First-principles data

Compound & Space group & System & Theory & Remark & Surface energy per unit area [J m⁻²] \\
\hline
beta-MoSi2 & P6222 & (0001) surface, thickness t = 6.6 Å & GGA-PBEsol & - & 2.32 \\
zinc-blende CdSe & - & (110) surface, thickness t = 10.9 Å & bond-order (force field) & - & 0.75 \\
InGaPAs & R3m & (11-20) surface, thickness t = 8.3 Å & GGA-PBE & - & 0.54 \\
D024 HfPd3 & - & (0001) surface, thickness t = 11.6 Å & GGA-PBE & - & 1.56 \\
Cu3Al4 & C2/m & (100) surface, thickness t = 8.7 Å & EAM (force field) & - & 1.22 \\
Ag2CuSn & Pmn21 & (100) surface, 9.2 Å film & MACE-MPA-0 (machine-learned potential) & - & 0.62 \\
BeTiB & P-6m2 & (11-20) surface, thickness t = 9.8 Å & GGA-PBE & - & 3.30 \\
LaCo2B2 & I4/mmm & (100) surface, 7.1 Å film & r²SCAN & doubtful: it includes the strain energy of another functional's geometry & 2.42 \\
B1 LiH & - & (001) surface, thickness t = 16.1 Å & revPBE & doubtful: it includes the strain energy of another functional's geometry & 0.23 \\
Cd4HgSSe4 & R3m & (11-20) surface, thickness t = 4.3 Å & GGA-PBEsol & - & 0.26 \\
CdInAlO4 & R3m & (11-20) surface, thickness t = 8.3 Å & GGA-PBEsol & - & 0.94 \\
WMo5 & P2/m & (100) surface, thickness t = 8.1 Å & EAM (force field) & - & 2.83 \\
Fe2CoNi & P4/mmm & (110) surface, 6.1 Å film & EAM (force field) & - & 1.67 \\
Al2PSb & R3m & (11-20) surface, 10.3 Å film & r²SCAN+rVV10 & doubtful: it includes the strain energy of another functional's geometry & 0.77 \\
SrPd2As2 & P4/nmm & (100) surface, thickness t = 4.5 Å & optB86b-vdW & doubtful: it includes the strain energy of another functional's geometry & 0.93 \\
LiFeAs & P4/nmm & (100) surface, thickness t = 5.7 Å & r²SCAN & doubtful: it includes the strain energy of another functional's geometry & 0.88 \\
PtPdMg2 & C2/m & (010) surface, thickness t = 9.0 Å & GGA-PBE & - & 1.03 \\
ZrN & P63/mmc & (10-10) surface, thickness t = 5.5 Å & optB86b-vdW & doubtful: it includes the strain energy of another functional's geometry & 2.40 \\
alpha-PbO2-type GeO2 & - & (010) surface, thickness t = 13.5 Å & GGA-PBEsol & doubtful: it includes the strain energy of another functional's geometry & 1.61 \\
ZrSiC2 & R3m & (11-20) surface, thickness t = 9.9 Å & revPBE & doubtful: it includes the strain energy of another functional's geometry & 0.98 \\
TiGeSi & Fdd2 & (100) surface, thickness t = 6.1 Å & BLYP & doubtful: it includes the strain energy of another functional's geometry & 1.09 \\
CaBi2 & Cmcm & (001) surface, thickness t = 9.0 Å & rSCAN & doubtful: it includes the strain energy of another functional's geometry & 0.46 \\
WC-type VN & - & (11-20) surface, thickness t = 6.8 Å & GGA-PBEsol & - & 3.66 \\
HfNiSi2 & Pmn21 & (100) surface, 3.9 Å film & GGA-PBE & - & 1.45 \\